{"compound": "GeIn₃₁N₃₂", "space_group": "Pm3̄m", "method": "r²SCAN", "volumetric mass density [g cm⁻³]": 8.41, "decomposition energy (negative if stable) [meV per atom]": 191, "atomisation energy per atom [eV/atom]": 3.53, "density of states at the Fermi level [per eV per atom]": 0.04}
{"compound": "CaTe (calcium monotelluride)", "space_group": "P6₃/mmc", "method": "r2SCAN+rVV10", "proportion of the equilibrium crystal habit covered by {0001} faces [%]": 0.0}
{"compound": "HgIn₈Mg₇S₄Se₁₆", "space_group": "P3m1", "method": "HSE06+D3", "formation enthalpy [eV/atom]": -0.94}
{"compound": "BaCaMoO₆Sr", "space_group": "F4̄3m", "method": "HSE", "calculated Eg [eV]": 3.52}
{"compound": "FeSi-type osmium monosilicide", "space_group": "P2₁3", "method": "r2SCANh", "calculated minimum vertical gap between the valence and conduction bands [eV]": 1.15, "calculated fundamental gap including spin–orbit effects [eV]": 0.75, "volumetric mass density [g cm⁻³]": 13.60, "observed": "band gap = 0.34 eV (cubic), density = 13.71 g/cm³ (FeSi type)"}
{"compound": "rhombohedral tetraboron carbide", "space_group": "R3̄m", "method": "r²SCAN", "formation enthalpy [eV/atom]": -0.05, "observed": "formation enthalpy = -17.1 kcal/mol (298 K)"}
{"compound": "GeSc₆Te₅", "space_group": "C2/m", "method": "r2SCAN+rVV10", "cell volume per atom [Å3/atom]": 24.6}
{"compound": "Ru₅Tc₂W", "space_group": "Amm2", "method": "r²SCAN", "B0 [GPa]": 332}
{"compound": "AsNi₂Te₂", "space_group": "P6₃/mmc", "method": "r2SCAN+rVV10", "volumetric mass density [g cm⁻³]": 7.47, "decomposition energy (negative if stable) [meV per atom]": 10, "atomisation energy per atom [eV/atom]": 3.84, "density of states at the Fermi level [per eV per atom]": 0.58}
{"compound": "Cu₈O₄₀SnTi₁₅", "space_group": "P1", "method": "HSE", "remark": "the magnetic order is undecided", "largest local moment [Bohr magnetons]": 0.76, "saturation magnetic polarisation Js [T]": 0.00, "magnetic energy difference ΔE = E_other − EFM (lowest-energy other order) [meV per magnetic atom]": -7}
{"compound": "La₂Zn₁₇", "space_group": "R3̄m", "system": "(101̄1) face, slab: large", "method": "learned potential, on a structure that it relaxed and DFT didn't", "Cl adsorption energy from a machine-learned potential (geometry optimized with that potential, not DFT) [eV]": -1.96, "E_ads of OH (MLIP energy and geometry, no DFT relaxation) [eV]": -1.19, "MLIP-predicted ΔE_Cl* − ΔE_OH* on a structure relaxed with the MLIP only [eV]": -0.774}
{"compound": "Al₅Cu₃Y₂", "space_group": "Ibam", "method": "r²SCAN", "volumetric mass density [g cm⁻³]": 4.77, "decomposition energy (negative if stable) [meV per atom]": 27, "atomisation energy per atom [eV/atom]": 4.27, "density of states at the Fermi level [per eV per atom]": 0.32}
{"compound": "IrSiV₆", "space_group": "Pm3̄", "system": "(201) face", "method": "r²SCAN", "surface formation energy [J m⁻²]": 2.97}
{"compound": "PbSnTeSe", "space_group": "R3m", "method": "HSE06+D3", "calculated Eg [eV]": 0.34}
{"compound": "Hf6Co7Al16", "space_group": "Fm-3m", "system": "(110) surface", "method": "r2SCAN+rVV10", "surface formation energy [J m⁻²]": 2.28}
{"compound": "fcc Ca", "space_group": "Fm-3m", "system": "(311) surface", "method": "r²SCAN", "surface formation energy [J m⁻²]": 0.56}